According to SOGGA, SnSi6C in Pm, No. 6 ((100) in-plane biaxial strain of -2.25%) has an energy relative to the unstrained cell of 13.76 meV/atom and a mean in-plane stress, positive in tension of -5.532 GPa. At the rigid-ion Morse (force field) level, alpha-lithia (uniaxially strained by +0.5% along [001]) shows an energy relative to the unstrained cell of 0.070 meV/atom and a uniaxial stress, positive in tension of 0.549 GPa.